DFT results

Formula, Symmetry, Functional, Formation energy [eV/atom]
SrAgBi, P63/mmc, optB88-vdW, -0.7
Cs2PdH3Cl, Amm2, r2SCAN, -0.7